Calculated properties

- β-N$_{4}$Si$_{3}$, initialized in the P63 phase: DFT-PBEsol E − E(I$\bar{4}$3d) -83.99 meV/atom
- γ-Ge$_{3}$N$_{4}$ [Fd$\bar{3}$m]: TPSS (remark: doubtful: it includes the strain energy of another functional's geometry) E − E(I$\bar{4}$3d) -34.29 meV/atom